formula, system, method, remark, only stable charge state [e]
rhombohedral GeTe, point defect Pb(Ge), HSE06 hybrid DFT, this method missed its lab check, 0.00